DFT results

| formula | space group | system | method | remark | result |
|---|---|---|---|---|---|
| baddeleyite-type hafnium oxide | - | Mg–Y defect pair (Mg_Hf–Y_Hf), charge -1, atom: Y with 7 O at 2.17 to 2.85 Å, part of the defect | r²SCAN ΔSCF | such values missed their lab check, which had only other elements | ΔEB(Y 3d) relative to Y_Hf (q = -1) 0.33 eV; initial-state contribution to the Y 3d core-level shift relative to substitutional Y on the Hf site in charge state -1 0.36 eV; Y 3d XPS shift due to final-state effects (referenced to yttrium substituting for hafnium in the -1 charge state) -0.03 eV |
| wurtzite AlN | P63mc | Hf on Al's site next to Y on Al's site, charge +1, atom: Y with 5 N at 2.15 to 3.03 Å, part of the defect | PBEsol ΔSCF on r²SCAN geometries | such values missed their lab check, which had only other elements | ΔEB(Y 3d) relative to Y_Al (q = 0) 0.57 eV |
| alpha-quartz germanium dioxide | - | Y–H defect pair (Y_Ge–Hᵢ), charge 0, atom: Y with 4 O at 2.07 to 2.30 Å, part of the defect | HSE06 ΔSCF on r²SCAN geometries | such values missed their lab check, which had only other elements | ΔEB(Y 3d) relative to Y_Ge (q = -1) 1.27 eV |
| ordered Hf₀.₅Zr₀.₅O₂ | Pc | F–Y defect pair (F_O–Y_Hf), polar orthorhombic phase, Hf and Zr in alternate (001) planes, charge -2, on the O site with 2 Zr at 2.04 to 2.16 Å and 1 Hf at 2.13 Å, atom: Y with 7 O at 2.15 to 2.56 Å and 1 F at 2.35 Å, part of the defect | PBEsol ΔSCF on r²SCAN geometries | such values missed their lab check, which had only other elements; less sure, as charge may have moved towards the hole | ΔEB(Y 3d) relative to Y_Hf (q = -1) 0.01 eV |
| bixbyite yttrium oxide | - | Al–F defect pair (Al_Y–F_O), charge +1, on the Y site with 6 O at 2.25 to 2.33 Å, atom: Y with 5 O at 2.21 to 2.41 Å and 1 F at 2.31 Å, 2.3 Å from the defect | PBEsol ΔSCF on r²SCAN geometries | such values missed their lab check, which had only other elements | Y 3d core-level shift relative to the same site in the perfect crystal 0.65 eV; Y 3d XPS chemical shift vs. the mean of all yttrium sites in the defect-free crystal 0.72 eV |